Within HSE06, Mg at an interstitial site in cubic BAs (space group F-43m, no. 216) (remark: a lower state may be missing; a less sure level; may be too deep; this method missed its lab check) is found to have a charge-state transition level (2+/1+) referenced to the VBM of 1.49 eV, a charge-state transition level (2+/1+) under the CBM of 0.33 eV, a charge-state transition level (1+/0) referenced to the VBM of 1.81 eV and a charge-state transition level (1+/0) under the CBM of 0.01 eV. Within HSE06, a vacancy of S in free-standing monolayer MoS2 (2H) under 2% biaxial compression (remark: such values missed their lab check) is found to have a charge-state transition level (1+/0) referenced to the VBM of -0.29 eV, a charge-state transition level (1+/0) under the CBM of 2.79 eV, a vacuum-referenced (+1/0) charge transition level of -6.57 eV, a charge-state transition level (0/1−) referenced to the VBM of 1.85 eV, a charge-state transition level (0/1−) under the CBM of 0.65 eV and a vacuum-referenced (0/-1) charge transition level of -4.44 eV. Ti-site Mn in anatase TiO2 (space group I41/amd, no. 141) (most favourable atomic arrangement for each defect charge) was studied in HSE06 (remark: not checked against measurements), where its charge-state transition level (1−/2−) referenced to the VBM equals 3.17 eV, its rate of change with pressure of ET − EV for the (-1/-2) level equals 38 meV/GPa and its pressure coefficient of the energy separation from the (-1/-2) level up to the CBM equals -39 meV/GPa. Within HSE06, Zr-site Y in Hf1 O4 Zr1 (space group P21, no. 4) (chemically ordered alloy) (remark: the host's gap may be too narrow; not checked against measurements) is found to have a charge-state transition level (1+/1−) referenced to the VBM of 0.80 eV and a charge-state transition level (1+/1−) under the CBM of 4.95 eV. Within HSE06, Al-site Ni in Al7 N8 Sc1 (space group Cm, no. 8) (ordered compound, not a random alloy, Wyckoff site 2a, 4 × N at d_avg = 1.91 Å) (remark: less sure for a partly filled d or f shell; a charge may not be stable; the carriers may be the host's own; the host's gap may be too narrow; this method missed its lab check) is found to have a charge-state transition level (3+/1+) referenced to the VBM of 0.15 eV and a charge-state transition level (3+/1+) under the CBM of 5.23 eV. Within DD-RSH-CAM, P-site B in zinc-blende InP is found to have a charge-state transition level (0/1−) referenced to the VBM of 0.40 eV, a charge-state transition level (0/1−) under the CBM of 1.05 eV, a charge-state transition level (1−/2−) referenced to the VBM of 0.67 eV and a charge-state transition level (1−/2−) under the CBM of 0.79 eV. Within r2SCAN, B at an interstitial site in monoclinic HfO2 (spin-polarized, total moment 1 μB at charge state +2 and 0 μB at charge state +1, not the lowest-energy structure but a metastable one at charge state +2) (remark: one charge is never the lowest (negative U); this method missed its lab check) is found to have a charge-state transition level (2+/1+) referenced to the VBM of 2.33 eV and a charge-state transition level (2+/1+) under the CBM of 2.26 eV. Within HSE06, Fe at an interstitial site in rutile SnO2 (remark: a lower state may be missing; less sure for a partly filled d or f shell; the host's gap may be too narrow; this method missed its lab check) is found to have a charge-state transition level (3+/2+) referenced to the VBM of 1.42 eV and a charge-state transition level (3+/2+) under the CBM of 1.44 eV. Within r²SCAN with HSE06 band edges + a polaron self-interaction correction, F at an interstitial site in bixbyite In2O3 (remark: a lower state may be missing; the host's gap may be too narrow) is found to have a charge-state transition level (0/1−) referenced to the VBM of 1.12 eV and a charge-state transition level (0/1−) under the CBM of 1.49 eV. Within r2SCAN, substitutional Fe in cubic diamond (C) (μ_tot(q = +1) = 1 μB, μ_tot(q = 0) = 0 μB) (remark: one charge would lose its carrier to a band; this method missed its lab check) is found to have a charge-state transition level (1+/0) referenced to the VBM of -0.05 eV and a charge-state transition level (1+/0) under the CBM of 4.41 eV. Within r²SCAN+rVV10 with spin–orbit coupling, an adsorbed tungsten atom on freestanding single-layer WS2 (2H phase) under a biaxial tensile strain of 2% (remark: the same atoms are lower as another defect; such values missed their lab check) is found to have a charge-state transition level (1+/0) referenced to the VBM of 0.17 eV, a charge-state transition level (1+/0) under the CBM of 1.26 eV, a vacuum-referenced (+1/0) charge transition level of -5.63 eV, a charge-state transition level (0/1−) referenced to the VBM of 1.54 eV, a charge-state transition level (0/1−) under the CBM of -0.11 eV and a vacuum-referenced (0/-1) charge transition level of -4.25 eV. Al-site Fe in zinc-blende AlSb was studied in r²SCAN+rVV10 with HSE06 band edges (remark: spin-orbit coupling matters here, and is left out; less sure for a partly filled d or f shell; a charge may not be stable; this method missed its lab check), where its charge-state transition level (1−/2−) referenced to the VBM equals 1.68 eV and its charge-state transition level (1−/2−) under the CBM equals 0.08 eV. Pd on Si's site in beta-Si3N4 (space group P63/m) (in its lowest form at each charge) was studied in r2SCAN (remark: the spin is unsure; not checked against measurements), where its charge-state transition level (1−/2−) referenced to the VBM equals 2.25 eV, its rate of change with pressure of ET − EV for the (-1/-2) level equals 11 meV/GPa and its pressure coefficient of the energy separation from the (-1/-2) level up to the CBM equals 3 meV/GPa. oxygen interstitial defect in a-In-Zn-O, In/Zn = 1/5 (mean across sites) was studied in HSE06 (remark: a learned potential made the glass; not checked against measurements, and a related check on crystals missed), where its charge-state transition level (0/2−) referenced to the VBM equals 1.31 eV. Se-site As in γ-InSe (3a site, CN = 3 (In), d_avg = 2.65 Å) was studied in r²SCAN+rVV10 with HSE06 band edges (remark: may be too deep; only probably shallow; this method missed its lab check), where its charge-state transition level (0/1−) referenced to the VBM equals 0.04 eV and its charge-state transition level (0/1−) under the CBM equals 1.11 eV. Within DD-RSH-CAM, C at an interstitial site in 2H-AlN (remark: a lower state may be missing; this method missed its lab check) is found to have a charge-state transition level (4+/2+) referenced to the VBM of 1.30 eV, a charge-state transition level (4+/2+) under the CBM of 5.09 eV, a charge-state transition level (2+/1+) referenced to the VBM of 2.71 eV, a charge-state transition level (2+/1+) under the CBM of 3.69 eV, a charge-state transition level (1+/0) referenced to the VBM of 3.51 eV and a charge-state transition level (1+/0) under the CBM of 2.89 eV. Ga on Si's site next to a vacancy of Si in zinc-blende SiGe (space group F-43m) (an ordered alloy, net spin 0 μB at charge +1 and 1 μB at charge 0) was studied in r2SCAN (remark: the same atoms are lower as another defect; one charge would lose its carrier to a band; this method missed its lab check), where its charge-state transition level (1+/0) referenced to the VBM equals -0.07 eV and its charge-state transition level (1+/0) under the CBM equals 0.84 eV. Ge-site Sn in cristobalite-like GeSe2 (space group I-42d, no. 122) was studied in r²SCAN+rVV10 with HSE06 band edges, where its charge-state transition level (0/2−) referenced to the VBM equals 2.01 eV and its charge-state transition level (0/2−) under the CBM equals 0.36 eV. Within DD-RSH-CAM, Si-site Au in zircon (ZrSiO4) (remark: spin-orbit coupling matters here, and is left out; less sure for a partly filled d or f shell) is found to have a charge-state transition level (2−/3−) referenced to the VBM of 5.01 eV and a charge-state transition level (2−/3−) under the CBM of 2.97 eV. Ag at an interstitial site in cubic Y2O3 (space group Ia-3, no. 206) was studied in G0W0 from r²SCAN + r²SCAN relaxation energies (remark: a lower state may be missing; less sure for a partly filled d or f shell; the carriers may be the host's own; the host's gap may be too narrow; not converged with the cell's size; not checked against measurements), where its charge-state transition level (2+/1+) referenced to the VBM equals 0.85 eV. N at an interstitial site in α-AlF3 (space group R-3c, no. 167) was studied in r²SCAN with HSE06 band edges (remark: a lower state may be missing; the host's gap may be too narrow), where its charge-state transition level (1+/0) referenced to the VBM equals 2.97 eV, its charge-state transition level (1+/0) under the CBM equals 7.54 eV, its charge-state transition level (0/1−) referenced to the VBM equals 7.06 eV and its charge-state transition level (0/1−) under the CBM equals 3.46 eV. Within HSEsol, Zr-site Sn in monoclinic ZrO2 (space group P21/c, no. 14) (most favourable atomic arrangement for each defect charge) (remark: not checked against measurements) is found to have a charge-state transition level (0/2−) referenced to the VBM of 4.56 eV, a rate of change with pressure of ET − EV for the (0/-2) level of 53 meV/GPa and a pressure coefficient of the energy separation from the (0/-2) level up to the CBM of -46 meV/GPa. Within dielectric-dependent range-separated hybrid r²SCAN, Hf-for-Mo substitution in a freestanding 2H-phase MoSe2 monolayer (remark: such values missed their lab check) is found to have a charge-state transition level (1+/0) referenced to the VBM of 0.25 eV, a charge-state transition level (1+/0) under the CBM of 2.19 eV, a vacuum-referenced (+1/0) charge transition level of -5.74 eV, a charge-state transition level (0/1−) referenced to the VBM of 1.02 eV, a charge-state transition level (0/1−) under the CBM of 1.42 eV and a vacuum-referenced (0/-1) charge transition level of -4.97 eV. C-site Ir in beta-SiC was studied in DD-RSH-CAM + a hydrogenic model with r²SCAN's band mass (remark: spin-orbit coupling matters here, and is left out; less sure for a partly filled d or f shell), where its charge-state transition level (1+/0) referenced to the VBM equals 2.40 eV and its charge-state transition level (1+/0) under the CBM equals 0.04 eV.